Computed values

## Cd6Se5Te (R3), +1% uniaxial strain along [0001]
DFT-LDA results
strain energy: 0.481 meV atom⁻¹
uniaxial tensile stress (negative in compression): 0.629 GPa